Simulation summary

formula, space group, system, theory, HSE06 hole effective mass along the lightest direction [m0], HSE06 hole effective mass along the heaviest direction [m0], assured hole DOS mass m_dh calculated with the HSE06 hybrid functional [m0], valence band complexity factor N_v*K* from HSE06, assured HSE06 complexity factor for holes, smallest HSE06 direct gap between the top two valence bands near the band edge [eV]
PbI2, "Fd-3m, no. 227", carriers: holes, DFT-HSE06, 2.78, 2.78, 10.82, 7.7, 7.7, 0.12